First-principles data

HSEsol run on (101)-oriented H2Ra2Te surface [I4/mmm], 12.7 Å film finished: ionization energy = 3.02 eV
r2SCAN run on (010)-oriented HfK2Li2Se4 surface [C2/m], 4.0 Å film finished: ionization energy = 4.94 eV
r2SCAN+rVV10 run on (010)-oriented NbO6ScSr2 surface [P21/c], 8.5 Å film finished: ionization energy = 6.10 eV
LDA run on InGaP2 [R-3m], (11-20) surface, 9.9 Å film finished: ionization energy = 5.00 eV
r2SCAN run on (010)-oriented CsSe2TeTl surface [C2/m], 8.1 Å film finished: ionization energy = 3.99 eV
PBEsol run on Li2O3Pb, slab cut parallel to the (010) plane, about 14 Å thick, with Cr for the outermost Pb finished: ionization energy = 6.35 eV
r2SCAN+D3(BJ) run on Cl2O4Sr [Ccce], nanosheet, 1 layer finished: ionization energy = 4.99 eV
HSE06 run on (110)-oriented AuBa2Sb surface [Fm-3m], 8.6 Å film finished: ionization energy = 3.28 eV
PBEsol run on (100)-oriented Al4InPSb4 surface [I-4], 19.2 Å film finished: ionization energy = 5.00 eV
optB88-vdW run on BrHIY [P63mc], nanosheet, 1 layer (remark: doubtful) finished: ionization energy = 6.35 eV
PBEsol run on (010)-oriented Cd3S3SeZn surface [Cm], 6.1 Å film finished: ionization energy = 6.03 eV
r2SCAN run on (010)-oriented IrSb2 surface [P21/c], 13.1 Å film finished: ionization energy = 4.81 eV
PBEsol run on MgZn2Te3 [C2221], (110) surface, 5.9 Å film finished: ionization energy = 5.64 eV
HSE06 run on (010)-oriented AlGaN2 surface [Pna21], 9.4 Å film (remark: doubtful: the run may have ended in a false, metastable or unconverged electronic or spin state) finished: ionization energy = 6.58 eV
r2SCAN run on (010)-oriented CdS4Zn3 surface [Cm], 3.9 Å film finished: ionization energy = 6.51 eV
r2SCAN run on (010)-oriented In4N5Sc surface [Cm], 3.5 Å film finished: ionization energy = 4.82 eV
HISS run on Bi2SSe2, neutral selenium vacancy (6-fold site) in a sheet, 35-atom cell (remark: doubtful) finished: ionization energy = 6.20 eV
PBEsol run on (11-20)-oriented IPSrZr surface [R3m], 8.1 Å film finished: ionization energy = 2.45 eV
r2SCAN run on KGeF3, (100) film, about 14 Å thick (on the ordered crystal's own axes), with Na for the outermost K finished: ionization energy = 6.21 eV
LDA run on BrRhTe [C2/m], nanosheet, 3 layers finished: ionization energy = 5.31 eV
r2SCAN run on (010)-oriented Al2O3 surface [C2/c], 5.7 Å film finished: ionization energy = 7.29 eV
r2SCAN run on ScAsTe, (010) film, about 8 Å thick (on the ordered crystal's own axes) finished: ionization energy = 4.86 eV
rev-vdW-DF2 run on MoS4Ti [Cm], nanosheet, 1 layer finished: ionization energy = 6.39 eV
HSE06 run on (11-20)-oriented BeCs4P2 surface [R-3m], 12.0 Å film finished: ionization energy = 2.36 eV
r2SCAN+D3(BJ) run on β-ITe [C2/m], nanosheet, 2 layers finished: ionization energy = 6.03 eV
HSEsol run on (010)-oriented Al2As3Ga surface [Cmc21], 10.4 Å film finished: ionization energy = 5.68 eV
LDA run on (010)-oriented MgO4SnZn2 surface [Cm], 8.4 Å film (remark: doubtful: the cells may differ in a second way, such as a distortion that only some of them made, so their differences needn't come from the stated change) finished: ionization energy = 4.50 eV
N12 run on Mg2Zn3S4Te [R3m], (11-20) surface, 3.9 Å film finished: ionization energy = 5.68 eV
r2SCAN run on (100)-oriented As4Ga5Sb surface [I-4], 9.1 Å film finished: ionization energy = 4.80 eV
r2SCAN run on In2PSb [C2], (100) surface, 17.5 Å film finished: ionization energy = 4.96 eV
BEEF-vdW run on (110)-oriented cubic AlCs2F6Na surface [Fm-3m], 9.1 Å film finished: ionization energy = 7.31 eV
BEEF-vdW run on (100)-oriented AcNaPb2S4 surface [I4/mmm], 5.9 Å film finished: ionization energy = 4.68 eV